{"formula": "Fe6 Ga1 Y12", "sg": "Im-3", "xc": "DFT (r2SCAN)", "magnetisation [T]": 0.22, "spin polarisation at Fermi level [%]": -12}